Simulation summary

crystal	system	functional	remark	result
β-ZrF$_4$(100) plus one ZrF$_4$ formula unit	ligand transfer F* + SiCl4 → Cl* + SiFCl3, which hands Cl to the added Zr atom (originally bonded to 6 F; already with 2 Cl in place of as many F), 1.54 nm² cell	RPBE//r2SCAN+rVV10	not checked against measurements; the product has a lower form	ΔE$_{rxn}$ (separated reactants → separated products) 0.10 eV; product desorption energy -1.23 eV
a free-standing (100) film of 4 cation layers cut from non-polar orthorhombic (Pbcn) Hf0.5Zr0.5O2	indexed on a 4.9 × 5.7 × 5.2 Å cell, Hf and Zr in alternate planes, bare	r2SCAN on r2SCAN+rVV10 geometries	not checked against measurements; it may have no barrier to the lower form; only metastable	surface energy (mean of both faces) 2.0 J/m²; energy with respect to the bulk monoclinic (P21/c) phase 1047.9 meV per cation; absolute vacuum-level difference between the two surfaces 0.00 eV
cubic SrTiO$_3$ (Pm-3m) with a 12.5% W fraction on the Ti sublattice (2.1×10²¹ cm⁻³)	periodic array of neutral dopants, at the undoped r2SCAN lattice, no spin-orbit coupling	LAK on r2SCAN geometries	not checked against measurements	v$_{doped}$/v$_{undoped}$ (band velocity at the Fermi surface, supercell folding corrected) 1.02; unfolded spectral weight at the Fermi wave vector k$_F$ 94 %; fraction of the band's weight on tungsten at the Fermi surface 21 %; contribution of the replaced host atom to the band at the Fermi surface before doping 12 %
added helium atom in amorphous Ti$_{42}$Si$_8$N$_{50}$	in one cell, at the most stable site, with nearby atoms N 2.40, N 2.48, N 2.53, N 2.60, N 2.65, Ti 2.66, Ti 2.89, Ti 3.03, Ti 3.18, Ti 3.19, Ti 3.20, Ti 3.26 Å away	r²SCAN	a learned potential made the glass	net Bader charge of the helium atom -0.05 e; estimated partial volume per He atom 0.9 Å³; largest displacement of any host atom (here N) 0.12 Å